Crystal, Case, Functional, Remark, Initial-state part of the N 1s shift (relative to the substrate's own line) [eV]
bare TiN(100), "N atom (in C2H6N; bonded to 2 C, and to Ti of the surface) of the adsorbed product of the step SiMe3(NMe2) → SiMe3* + NMe2*, coverage 0.86 per nm²", r2SCAN ΔSCF on r2SCAN+rVV10 geometries, "its lab check passed, but had no case like this; the product may have lower forms", -0.30